First-principles data

Compound  Space group  System  Method  Remark  Migration energy for three-dimensional diffusion [eV]  Dissolution energy of Sb at the rate-limiting saddle point (reference: bulk antimony) [eV]
Mo2N  I41/amd  Sb migration by the interstitial mechanism  r2SCAN  not checked against measurements; the host's order may not be its lowest; the perfect host can distort, which makes this less sure; the ideal crystal is unstable in this method  1.54  8.92